{"compound": "bismuthinite (Bi2S3)", "space_group": "Pnma", "method": "PBE+D3", "elastic constant C33 [GPa]": 72.3, "elastic constant C44 [GPa]": 35.5, "elastic constant C66 [GPa]": 12.2}
{"compound": "Pd2Si", "space_group": "P-62m", "lab value": "Debye temperature 337 K (calorimetric, low-temperature specific heat)", "method": "r2SCAN+D3", "longitudinal speed of sound [km/s]": 5.40, "transverse speed of sound [km/s]": 2.47, "Debye temperature [K]": 335}